DFT results

Mo-doped Σ7 (321)[1̄11] symmetric tilt grain boundary in fcc Ir, substitutional at the most open Ir site, one solute per 0.83 nm² by r2SCAN meta-GGA (remark: this method missed its lab check) => segregation energy relative to a substitutional site in bulk Ir (negative = favorable segregation) 0.03 eV